| Formula | Case | Theory | Remark | Result |
|---|---|---|---|---|
| amorphous InGaZnO₄ (a-InGaZnO₄) | Ga atom (bonded to 4 O; 2.99 Å from the defect) at interstitial H (charge +1; as a hydroxyl; nearest metals Ga at 2.4 Å, Zn at 2.5 Å, Zn at 2.7 Å, Zn at 2.8 Å and Ga at 2.9 Å) | DFT (r2SCAN) | such values missed their lab check; a learned potential made the glass; includes a lasting rearrangement of the glass | ⁷¹Ga quadrupole coupling constant (C_Q) 22.2 MHz; asymmetry parameter of the nuclear quadrupole interaction 0.48 |
| AlMe3 adsorbed on bare amorphous HfO2 | associative (non-dissociative) adsorption at 0.84 nm⁻² | ωB97M-V//r2SCAN+rVV10 | not checked against measurements; one small patch, and a learned potential made the glass; counts from the monomer, though the vapour can be largely dimers | energy of adsorption, negative when adsorption is favorable -2.60 eV |